rhombohedral barium cerate(11-20) surface (R-3c), d_slab = 6.2 Å by r2SCAN -> ionization potential (IP) 5.2 eV
KMo2O2Cl7 (C2/c), S_{Cl} (site 4 of 4), site fraction 1/14 by HSE06 -> cell parameter a 11.28 Å, unit-cell parameter b 11.90 Å, c-axis length 10.82 Å, average distance from the dopant site to its nearest neighbor 2.101 Å, atomic volume change ΔΩ/Ω0 0.673 %
Na2TlPO4(100) surface (I-42m), d_slab = 5.6 Å by r2SCAN -> calculated smallest direct gap 3.655 eV
Ba3Mg6Pt3AgAu2 (Fmm2) by MACE-MPA-0 (machine-learned potential) -> heat of formation -0.6 eV/atom